Calculated properties

HSE06 on r2SCAN geometries run on a-In–Ga–Zn–O with cation ratio In:Ga:Zn = 3:1:2, O atom (neighbours Ga at 1.83 Å (which has 4 O), Zn at 1.90 Å (4 O), In at 2.15 Å (5 O); 3.08 Å from the defect) at interstitial H (charge -1; as H on metal; nearest metals Zn at 1.6 Å, Zn at 1.8 Å, Zn at 3.0 Å, Zn at 3.6 Å and Ga at 3.7 Å) (remark: such values missed their lab check; a learned potential made the glass; usually not the lowest form at this charge; includes a lasting rearrangement of the glass) finished: quadrupole coupling C_Q of ¹⁷O = 5.46 MHz, field-gradient asymmetry η = 0.53
r²SCAN run on amorphous ternary oxide containing gallium and zinc in a mole ratio of 1 to 1, O atom (bonded to 2 Ga and 1 Zn; to 2 Ga and 2 Zn without the defect; 3.60 Å from the defect) at interstitial H (charge +1; as a hydroxyl; nearest metals Zn at 2.4 Å, Zn at 2.4 Å, Zn at 2.6 Å, Ga at 2.7 Å and Zn at 2.7 Å) (remark: such values missed their lab check; a learned potential made the glass; includes a lasting rearrangement of the glass) finished: quadrupole coupling C_Q of ¹⁷O = 4.36 MHz, field-gradient asymmetry η = 0.86